Q: What does HSE06 give for Sc3BiS6 [P2_1/m, #11]?
A: The theoretical E_gap is 2.41 eV.

Q: What does HSE06 give for CdSiP2 [I-42d]?
A: The theoretical E_gap is 1.98 eV.
Measurements on it find a band gap of 2.2 eV (chalcopyrite, 298 K).

Q: What does HSE06 give for Mn2K3O8 [P2_1/m, #11]?
A: The theoretical E_gap is 1.20 eV.

Task: estimate the HSE06 result for SrBe2N2 [I4/mcm].
Answer: theoretical E_gap 3.06 eV

Task: estimate the HSE06 result for cubic RhLiO2.
Answer: theoretical E_gap 3.39 eV

Task: estimate the HSE06 result for SnInBaH [P3m1, #156].
Answer: theoretical E_gap 0.84 eV

Q: What does HSE06+D3 give for Al4P6S18 [C2, #5]?
A: The theoretical E_gap is 3.16 eV.

Task: estimate the r²SCAN0 result for Y11RuF36 [P1].
Answer: theoretical E_gap 5.52 eV

Q: What does HSE06+D3 give for Cs2GeI4 [I4/mmm, #139]?
A: The theoretical E_gap is 1.23 eV.

Task: estimate the HSE06 result for Al3CuAs2Se2 [P-4m2, #115].
Answer: theoretical E_gap 2.05 eV

Task: estimate the DD-r²SCANH with spin-orbit coupling result for PaSbO5 [C2/c, #15].
Answer: theoretical E_gap 5.44 eV

Q: What does r²SCAN give for Ir3NiGe4 [Pm, #6]?
A: The theoretical E_gap is 0.00 eV.